DFT results

HZO (HfZrO4) (#7), F–vacancy complex (F_O–v_Zr), ferroelectric orthorhombic phase with alternating (001) planes of Hf and Zr, q = -1, at the O site neighboring 2 Hf at 2.04–2.13 Å and 1 Zr at 2.17 Å
functional: r²SCAN
remark: such values missed their lab check, which had only other elements
initial-state shift in Zr 3d core-electron binding energy (ΔCEBE) from its perfect-crystal value, for a single atom 3.8 Å from the defect center: -0.36 eV
initial-state shift in Zr 3d core-electron binding energy (ΔCEBE) from its perfect-crystal value, for a single atom 4.2 Å from the defect center: -0.46 eV

a-SiO2 (4.1 OH/nm²), Hf atom (in C6H16HfN2; bonded to 2 N, and to 2 O of the surface) of the adsorbed product of the step O-H* + O-Hf(NEtMe)3* → (O)2Hf(NEtMe)2* + HNEtMe (earlier: Hf(NEtMe)4 binds at O-H and loses NEtMe as HNEtMe), adsorption density 0.69 nm⁻²
functional: r²SCAN on r²SCAN+rVV10 geometries
remark: one small patch, and a learned potential made the glass; the surface is metastable, as it has a lower form; the product may have lower forms
ground-state partial charge on Hf from Bader analysis: 2.42 e
Hf Bader charge (core-hole state, incl. hole charge): 2.47 e
Bader electrons gained by the adsorbate upon core-hole creation (overestimates the charge transfer): 0.29

the gas-phase dissociative ionization e⁻ + Ru(allyl)Cl(CO)3 → RuCl(CO)3 + allyl⁺ + 2 e⁻
functional: B2GP-PLYP-D3(BJ)//ωB97X-D3(BJ)
remark: not checked against measurements
thermodynamic threshold (T = 0 K): 10.87 eV

a-InGaZnO (In:Ga:Zn = 4:2:3), O atom (neighbours Ga at 1.94 Å (which has 5 O), Ga at 2.00 Å (5 O), In at 2.18 Å (5 O), In at 2.22 Å (6 O)), undefected host, quenched structure no. 1
functional: r²SCAN ΔSCF
remark: not checked against measurements; a learned potential made the glass
O 1s chemical shift in binding energy, referenced to the average of all O sites in the defect-free film: 0.03 eV

Ru (0001), bare, reaction HfCp(NMe2)3 → C11H22HfN3* + H* (by C-H scission; HfCp(NMe2)3 = (cyclopentadienyl)tris(dimethylamido)hafnium) at a full inhibitor layer of 2,2,6,6-tetramethyl-3,5-heptanedione (enol) (bound by Hthd → C11H19O2* + ½ H2; 1.9 per nm²), lateral cell area: 1.57 nm²
functional: r²SCAN+rVV10
atoms-in-molecules (AIM) charge of the reacting Ru atom at the transition state: 0.01 e
atoms-in-molecules (AIM) charge of the reacting C atom at the transition state: 0.55 e
atoms-in-molecules (AIM) charge of the reacting H atom at the transition state: -0.17 e

HCHO adsorbed on bare Ge(100), with buckled dimers (p(2×2)), coverage 0.78 per nm², intact
functional: ωB97M-V//r²SCAN+rVV10
remark: the same calculation in r2SCAN+rVV10 missed its lab check
binding energy to the surface (negative if bound): -1.32 eV

otherwise H-covered Si(001)-2×1 with unrebonded SB steps, reaction SiH2Cl2(g) → SiHCl2* + H* (dissociative adsorption) at two neighbouring atoms of a step's edge (bare Si and bare Si), 4.73 nm² cell
functional: r²SCAN+rVV10
change in activation energy on including ZPE, with the adsorbed state as the initial state: -0.06 eV
ZPE correction to the transition state energy, referenced to the separated reactants: -0.04 eV
zero-point vibrational energy (ZPVE) correction to the adsorption energy of the reactant before it reacts: 0.01 eV
difference in zero-point energy between the product and the separated reactants (product minus reactants): 0.03 eV

a-Al2O3 (7.2 F/nm²), Si atom (in F3Si; bonded to 3 F, and to O and F of the surface) of reacted SiF4 (split into F3Si (on Al, F and O) and F (on Al)), adsorption density 0.90 nm⁻²
functional: HSE06 ΔSCF on r²SCAN+rVV10 geometries
remark: not checked against measurements; one small patch, and a learned potential made the glass; the surface is metastable, as it has a lower form; other products may be lower
Si 2p3/2 binding energy shift relative to Si bonded to 4 F in gas-phase SiF4: -0.90 eV

CaRh2Ge2 (calcium rhodium germanide) (#139)
functional: PBEsol + Boltzmann transport
remark: the same calculation in r2SCAN missed its lab check
ρph along the a axis at 373 K: 22.2 micro-ohm cm
ρph along the c axis at 373 K: 11.3 micro-ohm cm
directionally averaged electron-phonon resistivity at 373 K: 16.8 micro-ohm cm

step H2* + O* → OH* + H* on Mo(110) with a preadsorbed O coverage of 10.7 nm⁻², simulation cell of 1.12 nm² in the surface plane
functional: RPBE//rev-vdW-DF2
remark: the layer has a lower arrangement that the search missed; the layer rearranges into a higher form than its reference, and a lower one may exist
ETS − EIS, with the reactants adsorbed separately as the initial state: 1.51 eV

amorphous Al2O3 on amorphous SiO2, Si atom (bonded to 4 O at 1.56 to 1.79 Å; 2.8 Å from the defect's centre; 0.4 Å into the amorphous Al2O3 from the interface) at an O vacancy (charge +2; 0.6 Å into the amorphous Al2O3 from the interface) in a stack
functional: HSE
remark: one small model of the interface
net charge on Si from ground-state IAO population analysis: 1.76 e

a-InGaZnO (In:Ga:Zn = 2:1:1), O atom (bonded to 2 In and 2 Zn at 2.08 to 2.22 Å), undefected host, quenched structure no. 2
functional: r²SCAN with semicore states
remark: such values missed their lab check; a learned potential made the glass
¹⁷O quadrupolar coupling constant C_Q: 2.05 MHz

gas-phase dissociation Zr(OtBu)4 → Zr(OtBu)3 + OtBu
functional: ωB97M-V//ωB97X-D3(BJ)
remark: not checked against measurements
ΔE_diss(0 K): 5.04 eV

unsaturated Ge bond with Ge_2Si back-bonds near the SiO2/Si0.25Ge0.75(001) interface, Si0.25Ge0.75 being strain-free, 0.5 Å deep in Si0.25Ge0.75, measured from interface 2
functional: HSE
remark: one site in one model; one charge is only metastable; this method failed its lab check on Si and SiC
vertical charge transition level above the Si0.25Ge0.75 VBM (charge +1 → 0): 0.11 eV
relaxation energy after the vertical transition from charge +1 to 0: 0.65 eV
mass-weighted atomic displacement on charge capture or emission, ΔQ (+1/0): 4.7 amu^½ Å

zinc-blende aluminum arsenide, C substitutional on As (C_As), charge state -1, free-carrier scattering neglected
functional: r²SCAN + T-matrix and Boltzmann transport
remark: this method missed its lab check on dopants that give free carriers; the defect's scattering is probably a little low
critical defect concentration for a 10% drop in κL at 300 K: 5.4e+18 cm⁻³
critical defect concentration for a 50% drop in κL at 300 K: 8.4e+19 cm⁻³

a-InGaZnO (In:Ga:Zn = 10:1:1), In atom (neighbours O at 2.08, 2.14, 2.16, 2.24, 2.26 and 2.29 Å; nearest metal Ga at 2.99 Å; 2.6 Å from the defect) at interstitial H (charge +1; as a hydroxyl; nearest metals In at 2.6 Å, In at 2.7 Å, In at 2.7 Å, Ga at 2.9 Å and In at 3.0 Å)
functional: HSE06 ΔSCF on r²SCAN geometries
remark: not checked against measurements; a learned potential made the glass; without the cell's charged background, about 0.2 eV higher per unit of positive charge
In 3d chemical shift in binding energy, referenced to the average of all In sites in the defect-free film: 0.33 eV

the gas-phase reaction Si(CH3)3(N(CH3)2) + cyclo[CH2SiH2CH2SiH2] → Si(CH3)3(CH2SiH2CH2SiH2N(CH3)2), second reactant: a molecular model of a carbosilane ring of two Si; surface modeled: a low-k organosilicate
functional: transition-state theory with Eckart tunneling on r²SCAN-D4//ωB97X-D3(BJ)
remark: not checked against measurements
log10 of the high-pressure-limit rate constant (cm³ molecule⁻¹ s⁻¹) at 100 °C: -37.1
log10 of the high-pressure-limit rate constant (cm³ molecule⁻¹ s⁻¹) at 200 °C: -32.8
log10 of the high-pressure-limit rate constant (cm³ molecule⁻¹ s⁻¹) at 300 °C: -30.0
log10 of the high-pressure-limit rate constant (cm³ molecule⁻¹ s⁻¹) at 400 °C: -28.0

BN (F-43m), As on B's site, neutral, 1e20 defects/cm³
functional: PBEsol (partly with r²SCAN force constants) + T-matrix and Boltzmann transport
remark: the same calculation in r2SCAN missed its lab check; from a small supercell, whose images affect the defect strongly
average defect scattering rate of 3 THz phonons from the force-constant difference alone: 0.38 ns⁻¹
average defect scattering rate of 4 THz phonons from the force-constant difference alone: 1.3 ns⁻¹
average defect scattering rate of 6 THz phonons from the force-constant difference alone: 8.5 ns⁻¹
average defect scattering rate of 8 THz phonons from the force-constant difference alone: 44 ns⁻¹
average defect scattering rate of 12 THz phonons from the force-constant difference alone: 210 ns⁻¹
average defect scattering rate of 16 THz phonons from the force-constant difference alone: 140 ns⁻¹

In2O3:F (Ia-3, 4.17% of O sites, [F] = 1.9×10²¹ cm⁻³), periodic dopants in charge state q = 0, undoped lattice parameters from r2SCAN, w/o SOC
functional: HSE06 on r²SCAN geometries
remark: not checked against measurements
ΔEV on doping (host-core aligned): -0.050 eV
spectral weight retained by the valence band edge: 96 %
F contribution to the valence band maximum: 0.1 %
doping-induced conduction band edge shift (aligned at the host cores): -0.293 eV
fraction of spectral weight preserved at the conduction band edge: 99 %
F-projected weight of the conduction-band edge: 0.7 %

bare (110) face of RuAl, surface Ru atom (bonded to 6 Al and 4 Ru, and to C and Si of the adsorbate; 0.3 Å above the adsorbate-free surface's top heavy atom) beside reacted SiMe3(NHSiMe3) (split into C5H16NSi2 (on Ru) and CH3 (on Ru)), adsorption density 1.00 nm⁻²
functional: RPBE ΔSCF on r²SCAN+rVV10 geometries
remark: its lab check passed, but had no case like this; its calibration, in a metal, may not carry over; other products may be lower
Fermi-referenced Ru 3d5/2 XPS binding energy calibrated to a single measured peak: 279.09 eV

bare (110)-oriented tungsten surface, C atom (in C8H23HfN4; bonded to 3 H and N; one of 7 alike) of reacted Hf(NMe2)4 (split into C8H23HfN4 (on W) and H (on W)), adsorption density 0.88 nm⁻²
functional: r²SCAN ΔSCF on r²SCAN+rVV10 geometries
remark: not checked against measurements; other products may be lower
C 1s XPS chemical shift vs. C bonded to 3 H and N in tetrakis(dimethylamido)hafnium vapor with the work function of the adsorbate-free surface added: -0.34 eV
initial-state shift ΔE_init(C 1s) relative to C bonded to 3 H and N in a free Hf(NMe2)4 molecule, corrected by adding the work function of the slab without adsorbate: 1.98 eV
final-state (screening) part of the C 1s shift (relative to C bonded to 3 H and N in gaseous Hf(NMe2)4, after adding the adsorbate-free surface's work function): -2.32 eV

tetragonal (P42/nmc) HfO2 with Al on 12.5% of the cation sites and compensating vacancies on 3.12% of the O sites, with the dopants filling adjacent cation planes in turn, normal to the polar phase's c axis, stress-free, Hf28Al4O62 cell
functional: r²SCAN
remark: the same calculation in r2SCAN+rVV10 missed its lab check; the tetragonal cell is distorted, and is tetragonal only on average
energy difference from the polar Pca2_1 phase, E − E(Pca2_1): 2.2 meV per formula unit

amorphous In-Ga-Zn oxide (In:Ga:Zn = 3:1:2), O atom (bonded to 3 In and 1 Zn; 3.04 Å from the defect) at interstitial H (charge -1; as a hydroxyl; nearest metals Ga at 2.3 Å, In at 2.7 Å, In at 2.7 Å, Zn at 3.1 Å and In at 3.2 Å)
functional: r²SCAN
remark: not checked against measurements; a learned potential made the glass; metals trap two of the electrons, and in HSE06 such forms are almost never as stable as charge +1; includes a lasting rearrangement of the glass; without the cell's charged background, about 0.2 eV higher per unit of positive charge; with the core hole its sign may differ
O 1s XPS binding energy shift (initial-state approximation) referenced to the mean of all O sites in the defect-free film: -0.13 eV
defect-induced initial-state shift in the O 1s binding energy of the same atom: -0.06 eV

wurtzite gallium(III) nitride, Na substitutional on Ga (Na_Ga), spin-polarized, total moment 2 μB at charge state 0 and 1 μB at charge state -1
functional: HISS
remark: this method missed its lab check
acceptor level (0/-) above Ev: 1.25 eV
acceptor level (0/-) below Ec: 2.81 eV

a-InGaZnO (In:Ga:Zn = 5:1:3), O atom (bonded to 3 In and 1 Zn; 3.74 Å from the defect) at interstitial H (charge -1; as H on metal; nearest metals Zn at 1.7 Å, In at 2.0 Å, In at 3.0 Å, Zn at 3.1 Å and In at 3.5 Å)
functional: r²SCAN
remark: not checked against measurements; a learned potential made the glass; usually not the lowest form at this charge; without the cell's charged background, about 0.2 eV higher per unit of positive charge; with the core hole its sign may differ
O 1s XPS binding energy shift (initial-state approximation) referenced to the mean of all O sites in the defect-free film: 0.01 eV
defect-induced initial-state shift in the O 1s binding energy of the same atom: -0.08 eV

bare NiAl(110), surface Al atom (bonded to 6 Ni and 4 Al, and to I of the adsorbate; 0.1 Å below the adsorbate-free surface's top heavy atom; one of 4 alike) beside reacted SiI4 (split into Si (on Al and Ni) and 4 × I (on Al and Ni)), coverage 1.08 per nm²
functional: PBEsol ΔSCF on r²SCAN+rVV10 geometries
remark: its lab check passed, but had no case like this; other products may be lower
Al 2p3/2 binding energy shift relative to the substrate peak: 0.28 eV

indium(III) antimonide-I, Cr interstitial (Cr_i), Δμi = 0 for all elements, relative to the elemental phases
functional: r²SCAN+rVV10 with HSE06 band edges
remark: an unsure finite-size correction; a lower state may be missing; not checked against measurements
formation energy with the Fermi level at midgap: 1.11 eV
energetically most favorable charge state, Fermi level halfway between VBM and CBM: 1 e

Zr-doped wurtzite Al0.75Sc0.25N with Zr on 6.25% of cation sites and charge-compensating vacancies on 2.08% of cation sites, (0001) film, +2% biaxial strain, one Al32Sc12Zr3N48 SQS
functional: r²SCAN+rVV10
average Born effective charge of N perpendicular to the c axis: -2.76 e
mean c-axis Born effective charge of N: -3.04 e

zinc-blende BP (F-43m), interstitial O, with the pure elements as reservoirs
functional: r²SCAN with HSE06 band edges
remark: a lower state may be missing; not checked against measurements
formation energy with the Fermi level at midgap: -0.02 eV
energetically most favorable charge state, Fermi level halfway between VBM and CBM: 0.00 e

sinoite (disilicon dinitride oxide), Li substitutional on Si (Li_Si)
functional: r²SCAN
nearest-neighbour Li–O distance, charge state +3: 1.79 angstrom
magnitude of the Li displacement from its lattice site for defect charge +3: 2.57 angstrom
nearest-neighbour Li–O distance, charge state +1: 1.83 angstrom
magnitude of the Li displacement from its lattice site for defect charge +1: 3.00 angstrom
nearest-neighbour Li–O distance, charge state 0: 1.73 angstrom
magnitude of the Li displacement from its lattice site for defect charge 0: 0.11 angstrom

BHCl* dissociation to BH* + Cl* at the (111) surface of nickel
functional: optB88-vdW//rev-vdW-DF2
remark: the same calculation in rev-vdW-DF2 missed its lab check; the saddle has no imaginary mode on a rigid slab
reaction barrier measured from the adsorbed reactant: 0.44 eV

free pair of neutral aluminum and zinc atoms, energies in the center-of-mass system, classical scattering by the repulsive branch of the lowest state identified
functional: scalar-relativistic MP2
remark: not checked against measurements
diffusion cross section at 100 eV: 2.93 Å²
diffusion cross section at 300 eV: 1.75 Å²
diffusion cross section at 1000 eV: 0.864 Å²
diffusion cross section at 3000 eV: 0.398 Å²